Computed values

RPBE//rev-vdW-DF2 predicts that the reaction N2H4* + I* → NH2NH* + HI* on Mo(111) has an Ea relative to separately adsorbed reactants of 2.24 eV.
optB88-vdW//rev-vdW-DF2 predicts that the reaction Ru(C6H6)(chd)* + O* → Ru(C6H6)* + cyclo[CH(O)CH2CH2CHCHCH]* on Ru(0001) precovered with 5.0 O per nm² (1.59 nm² cell, chd: 1,3-cyclohexadiene) (remark: the same calculation in rev-vdW-DF2 missed its lab check on clean surfaces' barriers; only an estimate, as no saddle converged) has an Ea relative to separately adsorbed reactants of 4.32 eV.
RPBE//rev-vdW-DF2 predicts that CH3OH* + Cl* -> CH3O* + HCl* on Rh (211) (remark: freeing the products takes more than this barrier; only an estimate, as no saddle converged; a reactant or product has no intact minimum) has an Ea relative to separately adsorbed reactants of 1.28 eV.
rev-vdW-DF2 gives the reaction Ir(hfac)(CO)2* + O* → Ir(CO)2* + CF3C(O)2CHC(CF3)O* on Ir(211) (hfac: hexafluoroacetylacetonate) (remark: this method missed its lab check; the path may rise further; only an estimate, as no saddle converged) an Ea relative to separately adsorbed reactants of 1.79 eV.